KAlO2 (P-3m1, No. 164) by DD-r2SCANH → theoretical band gap 8.01 eV
ordered ZnS0.8Te0.2 (I-4, No. 82) by DFT (PBEsol) → min. optical phonon freq. at Γ (imag. as negative) 80.12 cm-1, one-third of the trace of the high-frequency dielectric tensor 6.778, directionally averaged lattice thermal conductivity κ_L at 300 K 16.94 W/m·K, lattice thermal conductivity κ_⊥ (normal to c) at 300 K 17.17 W/m·K, lattice thermal conductivity in the c direction at 300 K 16.47 W/m·K, direction-averaged lattice contribution to the thermal conductivity at 300 K with every element isotopically pure 18.31 W/m·K
Mg2Sn2P3As (C2) by DFT (r2SCAN) (remark: without LO-TO splitting) → highest phonon wavenumber at q = 0 (without LO–TO splitting) 357 cm-1
MgPd2Ga (P4/mmm) by DFT (LDA) (remark: doubtful) → average v_F 7.562 10⁵ m/s
TaB2 (I41/amd, No. 141) by DFT (r2SCAN) → 300 K lattice-scattering resistivity in the basal plane 8.883 μΩ cm, c-axis resistivity due to electron-phonon scattering at 300 K 9.774 μΩ cm, EPC constant λ 0.765, conduction-electron mean free path at 300 K 6.975 nm; vs experimental value: TaB2 (P6/mmm): resistivity = 14 μΩ cm; TaB2 (hexagonal, P6/mmm): resistivity = 37 μΩ cm
Rh2Sb (Fm-3m, No. 225) by AM05 → electronic density of states near the Fermi level (within about 0.2 eV) 0.418 states/eV per atom, average v_F 7.077 10⁵ m/s
rutile TiO2 (P42/mnm) by DFT (r2SCAN) → highest Γ-point phonon frequency of the simulation cell 811.7 cm-1
TiPt2SSe5 (P3m1, No. 156) by vdW-DF3-opt1 → average volume per atom 20.5 Å³ per atom
La4Ga2SiGe5 (C2) by SevenNet-0 (machine-learned potential) (remark: doubtful: it relaxed to a cell whose proportions differ from the given one's by over 8%) → highest Γ-point phonon frequency of the simulation cell 234.5 cm-1, La2GaSi3–La2GaGe3 mixing energy (Imm2 endmembers as reference) 9.055 meV atom⁻¹
MnIn2 (P4/mmm, No. 123) by DFT (r2SCAN) → min. optical phonon freq. at Γ (imag. as negative) 67.58 cm-1
CsLiSnCl6 (P312, No. 149) by r2SCAN+D3(BJ) → CBM effective mass 1.22 m_e
Ti5S4 (I4/m, No. 87) by PET-OMat-S (machine-learned potential) → average volume per atom 16.6 Å³ per atom